Computed values

Compound & Space group & System & Functional & Calculated minimum direct band gap [eV] \\
\hline
Na2SnBrI3 & I4mm & at 1.5 GPa & GW (G0W0@r2SCAN) & 1.397 \\